Calculated properties

Crystal, Functional, Remark, Thermochemical threshold at 0 K [eV]
gas-phase dissociative ionization e⁻ + Ga(vinyl) → Ga + C2H3⁺ + 2 e⁻, ωB97M-V//ωB97X-D3(BJ), not checked against measurements, 11.48